compound & space group & system & functional & remark & zero-phonon line for electron capture in charge state +1 [eV] & lattice relaxation energy for electron capture by the +1 charge state [eV] & average vibrational quantum for electron capture by a centre of charge +1 [meV] & lower bound to the Huang-Rhys S factor for electron capture at a centre in charge state +1 & classical energy barrier to non-radiative electron capture by the defect in charge state +1 [eV] & peak emission energy E$_{em}$ for electron capture at charge +1 (if radiative) [eV] \\
\hline
MgZnO$_{2}$ & Pmc2$_{1}$, no. 26 & Co-on-Mg substitution (Co$_{Mg}$), alloy with an ordered atomic arrangement & DD-RSH-CAM & this method missed its lab check on levels & 2.92 & 1.23 & 78 & 15.8 & 0.59 & 1.70 \\